DFT results

methylated amorphous SiO2 (a model of SiOCH), with 2.8 Si-CH3 and 1.4 OH per nm², TiCl4 adsorbed, 1.45 nm² cell by transition-state theory on r2SCAN+rVV10 (remark: not checked against measurements; one patch of a glass that a learned potential made; the slab may have a lower form) → Arrhenius activation energy of molecular desorption (250 °C) 0.47 eV, log10 of the prefactor of molecular desorption in s⁻¹ (250 °C) 16.8, log10 of the rate constant of molecular desorption in s⁻¹ (150 °C) 11.1, log10 of the rate constant of molecular desorption in s⁻¹ (250 °C) 12.2, log10 of the rate constant of molecular desorption in s⁻¹ (350 °C) 13.0
bare W(110), tetrakis(dimethylamido)hafnium adsorbed on a full inhibitor layer of bis(dimethylamino)dimethylsilane (bound by SiMe2(NMe2)2 → SiC4H12N* + C2H6N*; 1.3 per nm²), less one molecule per cell,, 1.48 nm² cell by transition-state theory on optB88-vdW//r2SCAN+rVV10 (remark: not checked against measurements; with estimated vibrations) → Arrhenius activation energy of molecular desorption (250 °C) 2.19 eV, log10 of the rate constant of molecular desorption in s⁻¹ (150 °C) -2.5, log10 of the rate constant of molecular desorption in s⁻¹ (250 °C) 2.5, log10 of the rate constant of molecular desorption in s⁻¹ (350 °C) 5.9